Simulation summary

AsB$_5$P$_3$Sb (R3m)
functional: GFN1-xTB (tight binding)
remark: without LO-TO splitting
highest optical phonon frequency at Γ: 783 cm⁻¹

Ga3Ti2AlO9 (P-3m1)
functional: MACE-MPA-0 (machine-learned potential)
remark: without LO-TO splitting
highest optical phonon frequency at Γ: 903 cm⁻¹

Ga3NPAs (P3m1)
functional: PET-OMat-S (machine-learned potential)
remark: without LO-TO splitting
highest optical phonon frequency at Γ: 535 cm⁻¹

PdTe2 (P-3m1)
functional: DFT (PBEsol)
remark: without LO-TO splitting
highest optical phonon frequency at Γ: 185 cm⁻¹

S$_2$Se$_2$SnTi (P3m1), (0001)-plane biaxial strain: +1%
functional: rVV10
remark: without LO-TO splitting
highest optical phonon frequency at Γ: 313 cm⁻¹

indium gallium nitride InGa$_2$N$_3$ (I$\bar{4}$m2), (001) in-plane biaxial strain of +2%, no out-of-plane cell relaxation
functional: CHGNet 0.3.0 (machine-learned potential)
remark: without LO-TO splitting
highest optical phonon frequency at Γ: 475 cm⁻¹

magnesium zinc oxide Mg$_2$ZnO$_3$ (P$\bar{3}$m1)
functional: PET-OMAD-S (machine-learned potential)
remark: without LO-TO splitting
highest optical phonon frequency at Γ: 608 cm⁻¹

ordered Ta$_{0.875}$Nb$_{0.125}$ (Im$\bar{3}$m)
functional: PET-MAD-S 1.6 (machine-learned potential)
remark: without LO-TO splitting
highest optical phonon frequency at Γ: 172 cm⁻¹

indium bismuth sulfide InBiS (P3m1)
functional: PET-OMAD-S (machine-learned potential)
remark: without LO-TO splitting
highest optical phonon frequency at Γ: 253 cm⁻¹

WMo3S8 (P-6m2)
functional: PET-OMAD-S+D3(BJ) (machine-learned potential)
remark: without LO-TO splitting
highest optical phonon frequency at Γ: 470 cm⁻¹

ordered Sn$_{0.5}$Ge$_{1.5}$SiSb$_4$ (Pm)
functional: MACE-MPA-0 (machine-learned potential)
remark: without LO-TO splitting
highest optical phonon frequency at Γ: 308 cm⁻¹

GaAlSb2 (R3m), +2% biaxial strain in the (0001) plane
functional: PET-MAD-S 1.6 (machine-learned potential)
remark: without LO-TO splitting
highest optical phonon frequency at Γ: 314 cm⁻¹